DFT results

A gallium-on-indium substitution in WPt6In (P4/mmm) (1 in 4) was studied in DFT-PBEsol, where its density of electronic states g(E) within roughly 0.4 eV on either side of the Fermi level equals 0.645 states/eV per atom.
A tungsten-on-hafnium substitution (14-fold site) in Hf4NiGe4 (C2/m) (1 in 12) was studied in r2SCAN+rVV10+SOC, where its density of electronic states g(E) within roughly 0.4 eV on either side of the Fermi level equals 0.399 states/eV per atom.